Computed values

Within PBEsol, one Bi adatom at the A step of Ti(0001), the step with a square microfacet is found to have a ΔE(terrace → step foot) of -0.559 eV.
Within r2SCAN+rVV10, Ni/Pt(100), single adatom at a close-packed step is found to have a ΔE(terrace → step foot) of -0.219 eV.
a single Pt adatom at a B step (with a triangular microfacet) of Ir(111) was studied in r2SCAN+rVV10 (remark: the program warned about an electronic state), where its ΔE(terrace → step foot) equals -0.969 eV.
Within PBEsol, one Co adatom at the A step of Re(0001), the step with a square microfacet (remark: functionals disagree on its spin) is found to have a ΔE(terrace → step foot) of -1.005 eV.